reduced-density amorphous InGaZnO₄ (ρ = 4.75 g cm⁻³), O atom (bonded to 1 In and 3 Zn; 2.96 Å from the defect) at interstitial H (charge -1; as H on metal; nearest metals Zn at 1.7 Å, In at 1.8 Å, Zn at 2.9 Å, In at 3.2 Å and Ga at 3.3 Å) by DFT (r2SCAN) (remark: such values missed their lab check; a learned potential made the glass; usually not the lowest form at this charge) => C_Q(¹⁷O) -2.70 MHz, asymmetry parameter η of the electric field gradient tensor 0.43
AlMe2Cl adsorbed on amorphous SiO2 with 4.1 F per nm², molecular adsorption, coverage 0.69 nm⁻² by RPBE-D3//r²SCAN+rVV10 (remark: not checked against measurements; one small patch, and a learned potential made the glass; the surface is metastable, as it has a lower form; at best metastable, as a reacted form is lower in r2SCAN+rVV10) => adsorption energy relative to half a free dimethylaluminium chloride molecule, [AlMe2Cl]2 0.10 eV